First-principles data

Formula & Space group & Functional & Result & expt. \\
\hline
defect chalcopyrite CdAl2Te4 & I-4 & r2SCAN+rVV10 & mass per unit volume 4.97 g/cm^3; formation energy ΔEcp relative to the most competing phases -26 meV atom⁻¹; cohesive energy 3.25 eV per atom & density = 5.1 g/cm³ (defect chalcopyrite, structure assignment uncertain) \\
MgBeSn2P4 & I-4 & r2SCAN & mass per unit volume 3.67 g/cm^3; formation energy ΔEcp relative to the most competing phases 30 meV atom⁻¹; cohesive energy 3.52 eV per atom & - \\
intermetallic Sc31PdAg32 & Im-3m & PBEsol & mass per unit volume 6.69 g/cm^3; formation energy ΔEcp relative to the most competing phases 21 meV atom⁻¹; density of states at the Fermi level 0.80 per eV per atom & - \\
intermetallic LaRhIn & P-62m & r2SCANh & mass per unit volume 8.53 g/cm^3; formation energy ΔEcp relative to the most competing phases 22 meV atom⁻¹ & - \\
titanium technetium sulfide Ti15TcS32 & Cm & r2SCAN & mass per unit volume 3.24 g/cm^3; formation energy ΔEcp relative to the most competing phases 31 meV atom⁻¹; cohesive energy 4.98 eV per atom & - \\
NdDyTe2 & R3m & r2SCAN+rVV10 & mass per unit volume 7.72 g/cm^3; formation energy ΔEcp relative to the most competing phases -9 meV atom⁻¹; density of states at the Fermi level 0.27 per eV per atom & - \\
ordered Ga1.75Al0.25O3 & P-1 & r2SCAN & mass per unit volume 5.68 g/cm^3; formation energy ΔEcp relative to the most competing phases 2 meV atom⁻¹; cohesive energy 5.12 eV per atom & - \\
tantalum molybdenum silicide Ta11MoSi24 & C2 & r2SCAN & mass per unit volume 8.89 g/cm^3; formation energy ΔEcp relative to the most competing phases 7 meV atom⁻¹; cohesive energy 6.15 eV per atom; density of states at the Fermi level 0.34 per eV per atom & - \\